[PBE+D3(BJ)] Ga3Se2S (Cm), sheet, 1 layer (remark: doubtful): directionally averaged hole effective mass (harmonic mean) = 2.291 m0
[r²SCAN] InGaSe2 (R3m): directionally averaged hole effective mass (harmonic mean) = 0.201 m0
[PBE+D3(BJ)] γ-GaSe (R3m), 2D sheet, 2 layers: directionally averaged hole effective mass (harmonic mean) = 2.063 m0
[LDA] Ga1 O9 P3 (Cc) (remark: doubtful): directionally averaged hole effective mass (harmonic mean) = 4.529 m0
[PW91+U] silver copper oxide (AgCu₃O₂) (R3̄m): directionally averaged hole effective mass (harmonic mean) = 0.725 m0
[PBE] Na4TeO5 (P-1) (remark: doubtful): directionally averaged hole effective mass (harmonic mean) = 7.725 m0
[GLLB-SC] Ge1 Si3 Sn2 (Imm2): directionally averaged hole effective mass (harmonic mean) = 0.132 m0
[PBEsol] Bi1 Hf1 Li1 O6 Ti1 (R3): directionally averaged hole effective mass (harmonic mean) = 2.170 m0
[PBEsol] Ge1 Hf1 O8 Sn2 (Immm): directionally averaged hole effective mass (harmonic mean) = 1.630 m0
[PBE] 2H-MoTe2 (P63/mmc), sheet, 1 layer: directionally averaged hole effective mass (harmonic mean) = 0.663 m0
[revPBE] YGaO3 (R-3c): directionally averaged hole effective mass (harmonic mean) = 1.074 m0
[rev-vdW-DF2] CdI2-type HfSe₂, 2D sheet, 1 layer: directionally averaged hole effective mass (harmonic mean) = 0.173 m0
[PBE+D3(BJ)] hafnium tin sulfide (HfSn₄S₁₀) (C2/m): directionally averaged hole effective mass (harmonic mean) = 0.504 m0
[PBE+D3] BiInSe3 (P21/m): directionally averaged hole effective mass (harmonic mean) = 0.362 m0
[PBE] Mg1 N8 Si4 Zn3 (P1): directionally averaged hole effective mass (harmonic mean) = 1.138 m0, enthalpy of mixing ΔH_mix from the Pna21 end members ZnSiN₂ and MgSiN₂ = -1.903 meV atom⁻¹
[PBE] Ge1 O6 Ti2 (C222) (remark: doubtful): directionally averaged hole effective mass (harmonic mean) = 2.208 m0
[PBE] lanthanum copper indium oxide (LaCu₂InO₄) (C2/m) (remark: doubtful): directionally averaged hole effective mass (harmonic mean) = 2.196 m0
[r²SCAN] mercury zinc telluride (HgZn₅Te₆) (Cm): directionally averaged hole effective mass (harmonic mean) = 0.198 m0
[PBE] ScNbCo2Sb2 (R3m) (remark: doubtful): directionally averaged hole effective mass (harmonic mean) = 1.153 m0
[PBEsol] Ge1 Hf1 N8 Si2 Zr2 (Pm) (remark: doubtful): directionally averaged hole effective mass (harmonic mean) = 1.512 m0
[LDA] As1 I3 (R3̄): directionally averaged hole effective mass (harmonic mean) = 0.817 m0, G_VRH = 14.63 GPa, aggregate Young's modulus Y (VRH) = 37.29 GPa, elastic stiffness coefficient c11 = 51.18 GPa, elastic stiffness coefficient c12 = 15.56 GPa, elastic stiffness coefficient c13 = 17.41 GPa
[PBE] Ag1 As2 Au1 O6 (C2/c) (remark: doubtful): directionally averaged hole effective mass (harmonic mean) = 2.983 m0
[r²SCAN+D3(BJ)-ATM] Mg2CdZn3O6 (P31m) (remark: doubtful): directionally averaged hole effective mass (harmonic mean) = 0.773 m0
[PBEsol+D3(BJ)] CsPbCl2F (Cmmm): directionally averaged hole effective mass (harmonic mean) = 0.265 m0